Calculated properties

SrS2 in I4/mmm / optB88-vdW (remark: doubtful: it includes the strain energy of another functional's geometry) / formation energy -1.6 eV per atom
MgSnO3 in Cm / r2SCAN (remark: doubtful: it includes the strain energy of another functional's geometry) / formation energy -2.3 eV per atom
ordered Cd₀.₅Hg₀.₅Te in #156 / r2SCAN (remark: doubtful: it includes the strain energy of another functional's geometry) / formation energy -0.4 eV per atom
intermetallic Ti₂FeNiSn₂ in #115, superlattice with a 2 + 2 repeat / PBE / formation energy -0.3 eV per atom
CNTiV in #123 / SCAN (remark: doubtful: it includes the strain energy of another functional's geometry) / formation energy -1.2 eV per atom
Bi₂Se₂Te, two-dimensional structure / PBE+D3(BJ) / formation energy -0.2 eV per atom
HfTiSiGe in Pmmm, 1 + 1 superlattice / optB86b-vdW / formation energy -0.5 eV per atom
hafnium disulfide, two-dimensional structure / LDA / formation energy -1.7 eV per atom